Simulation summary

r2SCAN run on CaSi(BO3)2 (#148) finished: electron Fröhlich coupling constant = 4.26, electron-polaron binding energy E_b = 384 meV, polaron effective mass m*_p (electron) = 6.0 m0, Fröhlich electron-phonon coupling parameter for holes = 6.20, mean longitudinal optical phonon energy = 85 meV
r2SCAN with spin–orbit coupling run on Ruddlesden–Popper Ba3Hf2S7 (#139) (remark: The undoped crystal's own electrons and holes change the coefficient by 10 μV/K or more up to 10¹⁸ per cm³ at 900 K, and the second set's often at heavier doping and lower temperature too. Those values hang on the gap, and on giving electrons and holes the same relaxation time. r2SCAN usually makes a gap too narrow. HSE06 gives these bands a gap of 1.49 eV) finished: σ_aa/τ at zero doping and T = 600 K = 0.00079 ×10¹⁸ per Ω m s, σ_aa/τ at zero doping and T = 900 K = 0.040 ×10¹⁸ per Ω m s, intrinsic electrical conductivity in the c direction divided by the relaxation time at 600 K = 8.1e-05 ×10¹⁸ per Ω m s, intrinsic electrical conductivity in the c direction divided by the relaxation time at 900 K = 0.0026 ×10¹⁸ per Ω m s